Calculated properties

crystal; case; method; remark; Hf 4f7/2 binding energy (referenced to the vacuum level of the adsorbate-free surface, calibrated to one measured line) [eV]
clean (001) face of HfO₂ in the monoclinic phase; "surface Hf atom (bonded to 6 O; 0.8 Å below the adsorbate-free surface's top heavy atom) beside intact adsorbed AlMe2Cl, adsorbed at a surface density of 0.95 × 10¹⁴ per cm²"; r2SCAN ΔSCF on r2SCAN+rVV10 geometries; "its lab check passed, but had no case like this; the surface is metastable, as it has a lower form; its calibration, in a metal, may not carry over; a bond of the surface opens; less sure for a transition metal in a compound"; 22.12